DFT results

1. SrSiO3 (Pm-3m): r2SCAN, without spin-orbit coupling, over all directions m_e* 0.34 mₑ
2. GaSc3O6 (No. 206): r2SCAN+rVV10 m_e* 0.49 mₑ
3. TlTaO3 (C2/m): DFT (r2SCAN) m_e* 0.91 mₑ
4. lime (CaO): r2SCAN, without spin-orbit coupling, over all directions m_e* 0.57 mₑ; vs experiment: CaO (phase not stated): electron mass = 0.5 m_e (700 K, Hall mobility)
5. Nb3BiO9 (No. 11), carriers: electrons: HSE06 with spin-orbit coupling where it matters, over all directions m_e* 1.09 mₑ
6. orthorhombic SrPbO3 (Pnma): HSE06 with spin-orbit coupling where it matters, over all directions m_e* 0.45 mₑ
7. barium bromate (No. 15): HSE06 with spin-orbit coupling where it matters, over all directions m_e* 1.49 mₑ
8. TiRb2P2 (No. 72): DFT (r2SCAN) m_e* 2.25 mₑ